- La5Li5N12Si4 (P-4b2), substitutional C on the N site (CN), 4g (0.21, 0.71, 0): r²SCAN with HSE06 band edges no. of unpaired e⁻ (charge +1) 2, no. of unpaired e⁻ (charge 0) 1, no. of unpaired e⁻ (charge -1) 0.00
- C9H6CrO3 (P2_1/m), missing Cr atom (VCr): r²SCAN+rVV10 with HSE06 band edges no. of unpaired e⁻ (charge 0) 0.00, no. of unpaired e⁻ (charge -1) 1, no. of unpaired e⁻ (charge -2) 0.00
- BO3PSr3 (P6_3/mmc), substitutional F on the O site (FO): r²SCAN with HSE06 band edges no. of unpaired e⁻ (charge +1) 0.00, no. of unpaired e⁻ (charge 0) 1, no. of unpaired e⁻ (charge -1) 0.00
- La4O12Zr3 (P1), substitutional N on the O site (NO), at (0.66, 0.49, 0.18), Wyckoff 1a: r²SCAN with HSE06 band edges (remark: further charges may be stable) no. of unpaired e⁻ (charge +3) 0.00, no. of unpaired e⁻ (charge +2) 1, no. of unpaired e⁻ (charge -1) 0.00
- fibrous red P, Si on a lattice site (SiP), 2i Wyckoff site with reduced coordinates (0.08, 0.42, 0.07): r²SCAN+rVV10 with HSE06 band edges no. of unpaired e⁻ (charge +1) 0.00, no. of unpaired e⁻ (charge 0) 1, no. of unpaired e⁻ (charge -1) 0.00
- LaTaO4 (Cmc21), Ti on Ta's site: r²SCAN with HSE06 band edges (remark: further charges may be stable; The perfect crystal gains by a distortion that a defect or a carrier set off in another calculation, so it is probably unstable at 0 K, and these numbers are for the undistorted form) no. of unpaired e⁻ (charge +3) 0.00, no. of unpaired e⁻ (charge +1) 0.00, no. of unpaired e⁻ (charge -1) 0.00, no. of unpaired e⁻ (charge -2) 1
- C7Y4 (P2_1/c), missing C atom (VC), at (0, 0, 0), Wyckoff 2a: r²SCAN with HSE06 band edges no. of unpaired e⁻ (charge +3) 1, no. of unpaired e⁻ (charge +2) 0.00
- ordered CdTe0.5Se0.5 (I-42d), missing Cd atom (VCd): r²SCAN+rVV10 with HSE06 band edges no. of unpaired e⁻ (charge +2) 0.00, no. of unpaired e⁻ (charge 0) 0.00, no. of unpaired e⁻ (charge -1) 1, no. of unpaired e⁻ (charge -2) 0.00
- Ba5Ta4O15 (P-3m1), interstitial O: r²SCAN with HSE06 band edges no. of unpaired e⁻ (charge +4) 0.00, no. of unpaired e⁻ (charge +3) 1, no. of unpaired e⁻ (charge +2) 0.00, no. of unpaired e⁻ (charge +1) 1, no. of unpaired e⁻ (charge 0) 0.00, no. of unpaired e⁻ (charge -2) 0.00
- Li2CaGeO4 (I-42m), Li vacancy: r²SCAN with HSE06 band edges (remark: further charges may be stable) no. of unpaired e⁻ (charge 0) 1, no. of unpaired e⁻ (charge -1) 0.00
- Ca4Bi2O (I4/mmm), O on Bi's site: r²SCAN+rVV10 with HSE06 band edges no. of unpaired e⁻ (charge +1) 0.00, no. of unpaired e⁻ (charge 0) 1, no. of unpaired e⁻ (charge -1) 0.00
- O9Se2V2 (P2_1/c), substitutional N on the O site (N(O)), at (0.06, 0.54, 0.84) on a 4e lattice site: r²SCAN+rVV10 with HSE06 band edges (remark: further charges may be stable) no. of unpaired e⁻ (charge +3) 0.00, no. of unpaired e⁻ (charge +2) 1, no. of unpaired e⁻ (charge +1) 0.00, no. of unpaired e⁻ (charge -1) 0.00